{"compound": "gallium dangling bond back-bonded to three nitrogen atoms near the interface of Si3N4 on polar GaN faces", "system": "0.6 Å into the GaN from interface 1, the Ga face, (0001), of GaN against Si3N4, total charge 0, reaction: Ga-H + H′2 → Ga-H′ + HH′", "method": "RPBE", "remark": "one path at one site in one model; the H2 is bound to the site; the end is hardly a minimum; not checked against measurements", "energy of the final state relative to the neutral passivated site alone and H2 in the gas [eV]": 1.94}